DFT results

reaction Rh(acac)3* → Rh(acac)2* + acac* on Al/Rh-terminated RhAl(110), acac: acetylacetonate | rev-vdW-DF2 (remark: this method missed its lab check; DFT didn't follow the whole path) | forward barrier Ea,fwd, referenced to the adsorbed reactant: 0.64 eV | TS energy vs. gas-phase reactant: -0.44 eV